First-principles data

- Sn1 V1 (P213): vdW-DF3-opt2 formation enthalpy 0.10 eV atom⁻¹
- BiGaSb2S6 (R3m): HSE06+D3(BJ) formation enthalpy -0.44 eV atom⁻¹
- Br3 Cl3 Cs2 Zr1 (P1): WC (remark: doubtful) average electron effective mass 2.09 m0
- Al4PAs3 (P3m1): GFN1-xTB (tight binding) average volume per atom 21.5 Å³ per atom
- ScInN2 (R-3m), at 10 GPa: PBEsol wavenumber of the lowest-lying optical phonon at the Brillouin zone centre (negative if imaginary) 153.7 cm^-1, lattice thermal conductivity (κxx + κyy + κzz)/3 at 300 K 19.39 W/m-K, basal-plane (⊥ c) lattice thermal conductivity at T = 300 K 20.27 W/m-K, c-axis κ_lat at 300 K 17.63 W/m-K, isotopically pure lattice thermal conductivity κ_pure at 300 K, averaged over x, y and z 19.42 W/m-K
- B1 Cu2 Ga1 Te4 (I-4), ε_[100] = -1%, uniaxial: r2SCAN elastic strain energy 0.478 meV atom⁻¹, tension-positive uniaxial stress -0.627 GPa
- Cu2 Ga1 Mg1 (Fm-3m): r2SCAN formation enthalpy -0.15 eV atom⁻¹
- ordered Cd0.75Hg0.25S0.5Te0.5 (P3m1), [0001] axis strained by +2%, remaining dimensions unchanged: MACE-MPA-0 (machine-learned potential) elastic strain energy 2.524 meV atom⁻¹, tension-positive uniaxial stress 1.268 GPa
- Ag1 In1 Te2 (P-4m2): r²SCAN0 calculated lowest direct bandgap 1.559 eV [observed: Ag1 In1 Te2 (I-42d): smallest direct gap 1.12 eV (300 K, absorption)]
- CsRbLiInH6 (P3m1), +1.6% biaxial strain in the (0001) plane: PBEsol static dielectric constant κ 11.4
- Fe1 Lu3 Sb1 (Pm-3m): optB88-vdW density of states within about 0.2 eV of the Fermi energy 1.042 states/eV per atom, VRH shear modulus G 26.98 GPa, E_VRH 70.87 GPa, Poisson's ratio (Hill) 0.313, vL (polycrystal) 3.253 km s⁻¹, transverse sound velocity vt of the polycrystalline aggregate 1.696 km s⁻¹
- Ag1 Br3 Na2 (Immm): HISS+SOC calculated energy gap 4.08 eV
- Ga4 N1 P1 Sb2 (Pmm2): mTASK density of states within about 0.2 eV of the Fermi energy 0.062 states/eV per atom
- Pd1 Pt1 Rh1 Y1 (Pmmm): r²SCAN+SOC average volume per atom 16.8 Å³ per atom
- Mn4 Rh1 Ta1 (F-43m): RPA@r²SCAN formation enthalpy -0.16 eV atom⁻¹
- Y2GeBr2 (R-3m): PET-OMat-S+D3(BJ) (machine-learned potential) bulk modulus B0 27 GPa